First-principles data

When gaseous WF4(NH2) (name: amidotetrafluorotungsten) is calculated with binary-encounter-Bethe (BEB) theory on G0W0 levels//ωB97X-D3(BJ) (remark: not checked against measurements), the total electron-impact ionization cross section at 10 eV is 0.0626 Å², the total electron-impact ionization cross section at 12 eV is 0.171 Å², the total electron-impact ionization cross section at 15 eV is 0.561 Å², the total electron-impact ionization cross section at 20 eV is 2.45 Å², the total electron-impact ionization cross section at 30 eV is 6.02 Å² and the total electron-impact ionization cross section at 50 eV is 9.66 Å².